Computed values

ZrMoTe$_{4}$ [P2$_{1}$/m], neutral zirconium vacancy defect, simulation box of 24 atoms | LDA | density of electronic states g(E) within roughly 0.4 eV on either side of the Fermi level: 0.547 states/eV per atom
GeSi$_{2}$C$_{2}$Sn [P3m1], neutral carbon vacancy defect (next to 1 Si), simulation box of 24 atoms | PBE | density of electronic states g(E) within roughly 0.4 eV on either side of the Fermi level: 0.247 states/eV per atom
PbSiGe$_{2}$ [R3m] | LDA | density of electronic states g(E) within roughly 0.4 eV on either side of the Fermi level: 0.167 states/eV per atom
AgCu$_{2}$Sn [Amm2], tin-site arsenic (site 2 of 2), 25% As doping | PBEsol | density of electronic states g(E) within roughly 0.4 eV on either side of the Fermi level: 0.275 states/eV per atom
AgIn$_{5}$S$_{8}$ [F-43m], indium-site zinc (6-fold site), 20% Zn doping | LDA | density of electronic states g(E) within roughly 0.4 eV on either side of the Fermi level: 0.310 states/eV per atom
Hf$_{2}$CN [P-1], carbon-site chlorine, on 1 of 8 sublattice sites | PBEsol | density of electronic states g(E) within roughly 0.4 eV on either side of the Fermi level: 0.251 states/eV per atom
CsCl-type CoSi, cobalt-site platinum, 25% Pt doping | r2SCAN (remark: doubtful) | density of electronic states g(E) within roughly 0.4 eV on either side of the Fermi level: 0.531 states/eV per atom | spin polarization near the Fermi level: -50.16 %
Ge$_{5}$Sn$_{3}$ [Pm], tin-site gallium (site 3 of 3), 8.33% Ga doping | PBE | density of electronic states g(E) within roughly 0.4 eV on either side of the Fermi level: 0.123 states/eV per atom
Ta$_{2}$W$_{2}$Ge$_{3}$Si$_{5}$ [Pm], silicon-site aluminum (site 4 of 5), 20% Al doping | WC | density of electronic states g(E) within roughly 0.4 eV on either side of the Fermi level: 0.299 states/eV per atom
Sc$_{3}$BIn [R-3m], boron-site nitrogen, on 1 of 7 sublattice sites | r2SCAN (remark: doubtful) | density of electronic states g(E) within roughly 0.4 eV on either side of the Fermi level: 0.593 states/eV per atom
FePtPdNi [Pmmm] | r2SCAN | density of electronic states g(E) within roughly 0.4 eV on either side of the Fermi level: 0.660 states/eV per atom | spin polarization near the Fermi level: -59.78 % | maximum atom-resolved spin moment: 3.402 Bohr magnetons
Ag3La [Fm-3m] | LDA (remark: doubtful) | density of electronic states g(E) within roughly 0.4 eV on either side of the Fermi level: 0.536 states/eV per atom